We ran MACE-MPA-0+D3(BJ) (machine-learned potential) on the (010) surface of SrSO3 (P21/m) (7.9 Å film) and found that its surface energy is 0.8 J/m².